Computed values

CaCu2F12 [P-4m2] by r²SCAN+SOC → valence spin splitting 0.00 meV, conduction spin splitting 0.00 meV